We ran DFT-HSE06 on a neutral Ge vacancy (site 4 of 4) in Y4Ge7 (P21) (44-atom cell) and found that its calculated gap between the highest occupied and lowest unoccupied levels is 0.000 eV.
When Bi_Te (site 2 of 4) in Cd7Se3Te4 (R3m) (1 in 12) is calculated with r2SCAN+D3(BJ) (remark: doubtful: the moment doesn't fit the electron count, so bands are partly filled on this k-mesh), the calculated gap between the highest occupied and lowest unoccupied levels is 0.000 eV.
We ran DFT (LDA) on Bi_S in CuAu-ordered CuInS2 (P-4m2) (1 in 16) (remark: doubtful: the moment doesn't fit the electron count, so bands are partly filled on this k-mesh) and found that its calculated gap between the highest occupied and lowest unoccupied levels is 0.000 eV.
We ran DFT-PBEsol on Ga_Co in Mn2CoAl intermetallic (F-43m) (1 in 8) (remark: doubtful) and found that its calculated gap between the highest occupied and lowest unoccupied levels is 0.000 eV.
When a neutral Ru-on-Sn antisite in ZrRu2Sn (P4/mmm) (32-atom cell) is calculated with WC, the calculated gap between the highest occupied and lowest unoccupied levels is 0.000 eV.
When a neutral Cs vacancy in CsTaP2O8 (C2/m) (48-atom cell) is calculated with DD-RSH-CAM, the calculated gap between the highest occupied and lowest unoccupied levels is 0.000 eV and the maximum local spin moment is 0.176 μ_B.
We ran DFT-HSE06 on P_O (site 1 of 5) in CoC14N2H18O5 (Pm) (1 in 5) and found that its calculated gap between the highest occupied and lowest unoccupied levels is 1.978 eV, its total spin magnetic moment of the cell is 2 μ_B and its maximum local spin moment is 2.341 μ_B.
We ran DFT (LDA) on neutral V_Hg (site 1 of 2) in CdHgZnSe3 (cadmium mercury zinc selenide) (P3m1) (36-atom cell) and found that its calculated gap between the highest occupied and lowest unoccupied levels is 0.000 eV.